| Compound | Space group | System | Theory | Remark | Result |
|---|---|---|---|---|---|
| monoclinic Bi2MoO10Te2 | #15 | - | r2SCAN+rVV10 | - | layer thickness between outermost nuclei 5.35 Å; layer spacing in the crystal 6.26 Å; shortest contact between layers 2.78 Å |
| CrTeSe | C2/m | - | r2SCAN+rVV10 | - | layer net moment 2.46 μB per formula unit; layer thickness between outermost nuclei 3.53 Å; layer spacing in the crystal 6.33 Å; shortest contact between layers 3.66 Å |
| (100) orthorhombic CaMgOS surface | #29 | Mg-terminated, with O beneath | r²SCAN | - | theoretical gap at face 3.45 eV |
| magnesium scandium sulfide thiospinel | - | substitutional Zr impurity at the Sc site (Zr_{Sc}), in the growth environment that most promotes this defect | r2SCAN with HSE06 band edges | further charges may be stable | formation energy with Fermi level in mid gap -0.54 eV |
| BaCuSi2O6 | I4/mmm | (001) surface, ending in half a plane of Ba over CuO4, from the bulk band edges | HSE | - | electron affinity 0.3 eV |
| (110) cubic Laves phase Al2Lu surface | - | terminated by a half-occupied layer of Al, with LuAl beneath | r²SCAN | - | work function 4.1 eV |
| monoclinic HfZrO4 (HZO) | #7 | F-W pair (F_{O}–W_{Hf}), alloy in an ordered configuration | r²SCAN | - | lowest energy found relative to the nearest pair (charge +3, 3.55 Å apart) -0.18 eV; lowest energy found relative to the nearest pair (charge +3, 3.74 Å apart) -0.15 eV; lowest energy found relative to the nearest pair (charge +3, 4.45 Å apart) -0.14 eV; lowest energy found relative to the nearest pair (charge +3, 4.74 Å apart) -0.19 eV; lowest energy found relative to the nearest pair (charge +3, 4.77 Å apart) -0.23 eV; lowest energy found relative to the nearest pair (charge +3, 4.81 Å apart) -0.21 eV |
| (110) tetragonal As4Ga2SiZn surface | #121 | ZnSiAs2-terminated, with Ga2As2 beneath, from the bulk band edges | r²SCAN | - | electron affinity 4.0 eV |
| hexagonal ErRhSn intermetallic | #189 | (10-10)-oriented surface, Er-terminated, with Rh beneath | r²SCAN | - | surface energy 1.4 J/m² |
| CoIr3 | I4/mmm | (101) surface, ending in Co over Ir | r²SCAN | - | work function 4.5 eV |
| (11-1) monoclinic strontium phosphide SrP2 surface | #14 | P-terminated, with P, Sr and P beneath | r²SCAN | - | outer atoms move out from slab middle (P) -0.05 Å |
| YAlO3 | Pnma | O vacancy, site 4c at 0.48 0.25 0.58 | DD-RSH-CAM | further charges may be stable | transition level above valence band (-1/-2) 7.74 eV; transition level below conduction band (-1/-2) 1.20 eV |